Compound  Symmetry  Case  Theory  Electron band mass [m0]
monoclinic Cs3BrI2  No. 12  (010)-plane biaxial strain: +3%  DFT (PBEsol)  0.29
tetragonal ordered Hf0.25Zr0.75O2  No. 115  uniaxial strain ε = +0.8% along [110]  DFT (PBE)  0.89